Calculated properties

With HSE06, we obtain for a (100) slab of In2Sr2O5 (#12) (14.4 Å thick layer) a calculated band gap E_g of 2.6 eV.